DFT results

Formula  System  Functional  Remark  Result
reaction Ta(N(CH3)2)3(NH3)* → Ta(N(CH3)2)3* + NH3* on N-terminated ε-TaN(10-11)  -  rev-vdW-DF2  this method missed its lab check  activation barrier from the adsorbed reactant 0.59 eV
formation of cyclo[C(CHC)CHCHCHCHCH]* and H* from cyclo[C(CHCH)CHCHCHCHCH]* on the Ru(10-11) facet  -  rev-vdW-DF2  this method missed its lab check  activation barrier from the adsorbed reactant 0.38 eV
dissociation of adsorbed CH3CH2CH3 into adsorbed CH3CH2CH2 and H on the Al/Ir-terminated IrAl(110) surface  -  rev-vdW-DF2  this method missed its lab check  activation barrier from the adsorbed reactant 0.67 eV; energy of the transition state relative to the gas-phase reactant 0.31 eV
splitting of CH2NC* into co-products CH2* and CN* on the (111) face of copper  -  optB88-vdW//rev-vdW-DF2  the same calculation in rev-vdW-DF2 missed its lab check  activation barrier from the adsorbed reactant 1.18 eV
decomposition of surface-bound CH3C(O)O to surface-bound CH2C(O)O and hydrogen adatom on Mo(111)  -  optB88-vdW//rev-vdW-DF2  the same calculation in rev-vdW-DF2 missed its lab check  activation barrier from the adsorbed reactant 0.91 eV
dissociation of adsorbed AlClF2 into adsorbed AlF2 and Cl on the Al/Ni-terminated NiAl(110) surface  -  RPBE//rev-vdW-DF2  the saddle has no imaginary mode on a rigid slab  activation barrier from the adsorbed reactant 0.67 eV; energy of the transition state relative to the gas-phase reactant -0.48 eV
formation of adsorbed 1,5-cyclooctadiene and H* from cyclo[CH2CH2CH2CHCH2CH2CHCH]* on Ir(111)  cod: 1,5-cyclooctadiene  rev-vdW-DF2  this method missed its lab check  activation barrier from the adsorbed reactant 0.80 eV
the reaction Sc(acac)2* → Sc(acac)* + acac* on Al/Sc-terminated Al3Sc(111)  acac: acetylacetonate  r²SCAN+rVV10//rev-vdW-DF2  the same calculation in rev-vdW-DF2 missed its lab check; an earlier saddle may be higher  activation barrier from the adsorbed reactant 0.83 eV